1. TiSi (Cmcm): r2SCAN volumetric mass density 4.27 g cm⁻³, energy relative to competing phases -41 meV per atom, E_coh per atom 5.46 eV per atom, density of states at the Fermi energy 0.31 per eV per atom [experimental value: TiSi (Pnma): density = 4.21 g/cm³ (X-ray)]
2. GaCr4S8 (gallium chromium sulfide) (F-43m, No. 216): r2SCAN volumetric mass density 3.68 g cm⁻³, energy relative to competing phases 13 meV per atom, E_coh per atom 4.06 eV per atom, density of states at the Fermi energy 0.72 per eV per atom
3. Hg4SeS3 (C2): r2SCAN volumetric mass density 7.79 g cm⁻³, energy relative to competing phases 3 meV per atom, E_coh per atom 1.90 eV per atom
4. Hf2N (hafnium nitride) (P42/mnm, No. 136): r2SCAN+rVV10 volumetric mass density 13.48 g cm⁻³, energy relative to competing phases 12 meV per atom, E_coh per atom 7.46 eV per atom, density of states at the Fermi energy 0.40 per eV per atom